First-principles data

When monoclinic Ga2ScAl3N4P2 (#8) (under biaxial strain of -1% in the (001) plane) is calculated with HSE06, the computed minimum direct band gap is 0.779 eV, the energy relative to the unstrained structure is 2.270 meV/atom and the average in-plane stress (tensile positive) is -2.411 GPa.